DFT results

* VPt₄S₃Se₇ (Cm), 2D sheet, 2 layers: mBEEF (remark: doubtful: the gap is so narrow that the bands may be crossed or inverted) computed electronic band gap 0.07 eV